Computed values

1. tungsten triselenide (P2₁/c): HSE12s calculated band gap 0.00 eV
2. Ga₃InTe₃S (P3m1), ε_biax = -2% in the (0001) plane: HSE06+D3 calculated band gap 1.54 eV
3. ZrRu2Si (Fm-3m): HSE06 calculated band gap 0.91 eV
4. Sr₂SbBr (I4₁/amd): HSE06 calculated band gap 1.66 eV
5. AlInHg₂I₄ (P1): HSE06 calculated band gap 2.56 eV
6. AlInPt₂Mg₄ (P6̄m2): HSE06 calculated band gap 0.00 eV
7. PdLaP (I4₁md): PBEsol calculated band gap 0.00 eV
8. Ag₂SrP₂ (I4/mmm): LDA calculated band gap 0.00 eV
9. Ti₃WN₄ (Cmm2), lattice fixed to that of WMo₃N₄: PBEsol calculated band gap 0.00 eV
10. InZn₂CuSr (Imm2), lattice fixed to that of SrAgZn₂In: OFR2 calculated band gap 0.00 eV
11. Ni₂CoZr₃Si₃ (P6̄2m): optB86b-vdW calculated band gap 0.00 eV
12. PdSiS3 (C2/m), -0.75% uniaxial strain along [010]: LDA calculated band gap 1.03 eV
13. Li₂NaRbS₂ (P4mm): PBEsol+D3(BJ) calculated band gap 2.23 eV
14. Pd₄W (R3̄m): HSE06 calculated band gap 0.00 eV
15. TiAgKRbOF₅ (Imm2): HSE06 calculated band gap 4.68 eV
16. Ni₂YGeAs (I4mm): PBEsol calculated band gap 0.00 eV